| Compound | Space group | Theory | Theoretical VBM–CBM gap [eV] |
|---|---|---|---|
| monoclinic AgBiO2 | P21/m, #11 | DD-RSH-CAM with spin-orbit coupling | 2.81 |
| tetragonal ordered Hg0.4Cd0.4Zn0.2Te | I-4m2, #119 | TASK | 0.84 |
| rhombohedral CdAlSbS | R3m, #160 | HSE06+D3 | 1.10 |
| rhombohedral NaGe3SbTe5 | R3m, #160 | HSE06 | 1.11 |